DFT results

Ge4SnC3 (P3m1, no. 156), (0001)-plane biaxial strain: +1.5% / DFT (LDA) / DOS near EF (about ±0.2 eV) 0.147 states/eV per atom / strain energy per atom 5.887 meV per atom / average of the two in-plane principal stresses (tension taken as positive) 4.228 GPa
WMn (Cmmm), +1.12% shear strain between [100] and [001] / DFT-PBE / magnetic moment 0.66 μ_B/atom
LiBSe2 (P3m1, no. 156) / DFT-PBEsol (remark: doubtful: it includes the strain energy of another functional's geometry) / heat of formation -0.30 eV/atom
SnSi2Ge3 (P3m1, no. 156) / DFT-PBEsol / mean atomic volume 23.8 Å3/atom